Simulation summary

When C2 Si1 W1 [P3m1] is calculated with r²SCAN, the softest optical mode frequency at q = 0 (negative if unstable) is 63.60 cm⁻¹.
When C15 ZrMo2 [Fd-3m] ((001) plane strained biaxially by +0.8%) is calculated with PET-OMat-S (machine-learned potential), the softest optical mode frequency at q = 0 (negative if unstable) is 161.8 cm⁻¹.
We ran GGA-PBE on Nb1 O4 Sc1 [P-4m2] and found that its softest optical mode frequency at q = 0 (negative if unstable) is -147.5 cm⁻¹, its orientationally averaged electronic relative permittivity εr,∞ is 6.787, its directionally averaged long-wavelength refractive index is 2.605 and its ne − no is -0.419.
When Hf1 O5 W1 [Pm] is calculated with PET-OMat-S (machine-learned potential), the softest optical mode frequency at q = 0 (negative if unstable) is 16.26 cm⁻¹.
We ran MACE-MPA-0 (machine-learned potential) on Ir1 Pd1 Si2 [P21/m] and found that its softest optical mode frequency at q = 0 (negative if unstable) is 78.54 cm⁻¹.
When Co2 Cu2 Ga1 In1 [P-6m2] is calculated with MACE-MPA-0 (machine-learned potential), the softest optical mode frequency at q = 0 (negative if unstable) is -45.63 cm⁻¹.
We ran MACE-MPA-0 (machine-learned potential) on As3 In4 P1 [Pc] and found that its softest optical mode frequency at q = 0 (negative if unstable) is 47.48 cm⁻¹.
We ran PET-MAD-S 1.6 (machine-learned potential) on Cd5Zn5S2Se8 [Cm] and found that its softest optical mode frequency at q = 0 (negative if unstable) is 27.93 cm⁻¹.